DFT results

1. LaBr3 (lanthanum bromide), (0001)-oriented film, about 11 Å thick, with Cl for the outermost Br: HSEsol computed lowest direct band-gap energy E_dir 4.489 eV
2. Si2CGe in Pmm2, silicon-site tin (Sn(Si)) (site 6 of 6), 1 in 24: PET-OMat-S (machine-learned potential) substitutional energy 1.1 eV
3. Ir2PdSi2 in P4/mbm: HSE06 (remark: doubtful: it includes the strain energy of another functional's geometry) heat of formation -0.7 eV/atom
4. B2 CoFe in Pm-3m, Ti substituting for Co, 1 in 16: PBEsol (remark: doubtful) near-Fermi-level density of states (DOS, window half-width ≈ 0.4 eV) 0.902 states/eV per atom, spin polarisation near the Fermi level -60.15 %, cell spin magnetic moment 66.93 Bohr magnetons, largest local spin magnetic moment μ_spin 2.689 Bohr magnetons
5. ordered Ge3.5Si1.5C2 in Cm, neutral native germanium interstitial (Ge(i)), 42-atom cell, from the pure elements: HSE06 (remark: doubtful: it includes the strain energy of another functional's geometry) energy of formation 2.2 eV
6. TaSnS3Se in P3m1, neutral sulfur vacancy defect (Vac(S)) (site 2 of 3), 24-atom cell, from the pure elements: r²SCAN+D3(BJ) energy of formation 2.1 eV
7. HfCuZn in P-62m, (10-10) facet, 11.7 Å film: PBEsol work function 4.0 eV
8. MgMn2O8 in P-3m1: r²SCAN+D3(BJ) me* 3.09 m0